DFT results

When the (101̄) face of monoclinic ScSbSe₃ [P2₁/m] is calculated with the study of adsorption in HSE06+D4 (starting from r²SCAN+rVV10's structures), the HSE06-D4 Ead of O is 1.16 eV, the HSE06-D4 Ead of S is 0.33 eV and the HSE06-D4 adsorption energy of O relative to that of S is 0.83 eV. When a neutral Ba vacancy in BaAg3Ga2 [Cmcm] is calculated with DFT (r2SCAN), the change in total cell magnetization due to one vacancy is 0.00 μB. We ran r²SCAN+rVV10 on a neutral Te vacancy in CuGa3As2Te2 [P-4m2] and found that its change in total cell magnetization due to one vacancy is 0.36 μB. We ran DFT (r2SCAN) on the (012) face of orthorhombic Mn₃Fe [Pmmm] and found that its E_vac − EF is 4.46 eV. We ran hybrid DFT (HSE06) on double perovskite Ca₂InTaO₆ and found that its magnetization M is 0.00 Bohr magnetons per atom. We ran r²SCAN+rVV10 on a neutral Cu vacancy in monoclinic Cu₂HgSnTe₃Se [Cm] (in the copper-rich limit) and found that its formation energy E_f is 0.30 eV. We ran G0W0 from HSE06 on tetragonal Ag₂CuAsS₄ [I4̄] (start: HSE06) and found that its minimum direct G0W0 band gap (HSE06 starting point) is 1.39 eV and its difference between the lowest direct and fundamental band gaps (E_dir − Eg) from G₀W₀ on top of HSE06 is 0.00 eV. When monoclinic Sr₂Mg(BO₃)₂ [C2/m] is calculated with a search for surface states (r²SCAN), the calculated band gap narrowing due to occupied surface states is 0.19 eV.